Simulation summary

With AM05, we obtain for cubic Laves phase HfV₂ a magnetization M of 0.00 μB/atom.
With revPBE+D3, we obtain for titanium(III) oxybromide in Pmmn a magnetization M of 0.00 μB/atom.
Calculations on HfAu₂ in I4/mmm with LDA yield a magnetization M of 0.00 μB/atom.
With r²SCAN, we obtain for delafossite PdCrO₂ (remark: in its own antiferromagnetic order) a magnetization M of 0.00 μB/atom.